{"compound": "Cr6CsGe5Te18", "space_group": "P-3m1", "method": "r2SCAN+rVV10", "remark": "the magnetic order is undecided", "maximum local magnetic moment [μB]": 3.11, "spontaneous magnetization [T]": 0.00, "unsigned degree of spin polarisation at EF [%]": 0.00, "E(lowest non-FM order) − E(FM) [meV per magnetic atom]": -3}
{"compound": "Si", "space_group": "P2/m", "method": "DFT (r2SCAN)", "maximum local magnetic moment [μB]": 0.23, "spontaneous magnetization [T]": 0.00, "E(lowest non-FM order) − E(FM) [meV per magnetic atom]": -7}